{"compound": "model SiOCH: methylated a-SiO₂, 2.8 Si-CH₃ nm⁻², 1.4 OH nm⁻²", "system": "reaction O-H* + Ru(acac)2(CO)2 → O-Ru(acac)(CO)2* + Hacac (Ru(acac)2(CO)2 = bis(acetylacetonato)dicarbonylruthenium) at a full inhibitor layer of (dimethylamino)trimethylsilane (bound by SiMe3(NMe2) + H* → SiC3H9* + C2H7N; 0.7 per nm²), 10 Pa gas pressure, 1.45 nm² cell", "method": "transition-state theory on r2SCAN+rVV10", "remark": "not checked against measurements; from a constrained structure, not a true saddle; one patch of a glass that a learned potential made; the slab may have a lower form; the top may be a constrained point on the way into the layer; with estimated vibrations", "Arrhenius activation energy of the reaction from the adsorbed state (250 °C) [eV]": 2.15, "log10 of the prefactor of the reaction from the adsorbed state in s⁻¹ (250 °C)": 11.7, "log10 of the rate constant of the reaction from the adsorbed state in s⁻¹ (250 °C)": -9.0, "log10 of the reverse rate constant in s⁻¹ (250 °C)": 4.1, "log10 of the reaction probability per collision (250 °C)": -19.6}